formula & symmetry & theory & plasma energy ħω_p [eV] & r.m.s. Fermi speed [×10⁵ m/s] & ρλ [×10⁻¹⁶ Ω m²] & minimum plasma energy ħω_p [eV] & largest intraband plasma frequency [eV] & ρ$_{0λ}$ along the best axis [×10⁻¹⁶ Ω m²] \\
\hline
Sc3RhIn2 & Cmmm & r2SCAN & 2.80 & 3.29 & 22.3 & 2.36 & 3.01 & 19.7 \\
Sn$_{3}$SbSe$_{6}$ & #11 & r2SCAN+rVV10 & 1.67 & 3.26 & 60.7 & 0.99 & 2.18 & 37.2 \\
CaAg$_{6}$Al$_{4}$ & #187 & r2SCAN & 5.65 & 8.21 & 13.6 & 5.18 & 6.49 & 10.8 \\
Ti$_{4}$GeC$_{2}$S & #187 & r2SCAN & 3.31 & 3.64 & 17.6 & 2.80 & 3.54 & 15.7 \\
Pt$_{8}$InGa$_{2}$ & #12 & r2SCAN & 3.86 & 3.99 & 14.7 & 3.46 & 4.39 & 11.8 \\
ordered Ta$_{0.5}$Nb$_{1.5}$Se & #12 & r2SCAN & 2.45 & 2.99 & 26.6 & 2.12 & 2.82 & 21.2 \\
Au$_{2}$ZnGa$_{2}$ & #194 & r2SCAN & 6.64 & 9.84 & 11.6 & 5.64 & 7.08 & 10.6 \\
Sc5NiIr4 & P4/mmm & r2SCAN & 3.76 & 5.41 & 20.7 & 3.61 & 4.06 & 19.7 \\